DFT results

transition-state theory on ωB97M-V//r²SCAN+rVV10 predicts that H2 adsorbed on methylated amorphous SiO2 (a model of SiOCH), with 2.8 Si-CH3 and 1.4 OH per nm², carrying the product of O-H* + RuCpEt(CO)2 → O-RuEt(CO)2* + CpH (1.45 nm² supercell) (remark: not checked against measurements; one patch of a glass that a learned potential made; the adsorbed molecule has a nearly broken bond; the slab may have a lower form) has a lg(k_des/s⁻¹), molecular desorption, T = 150 °C of 12.4 and a lg(k_des/s⁻¹), molecular desorption, T = 250 °C of 13.0.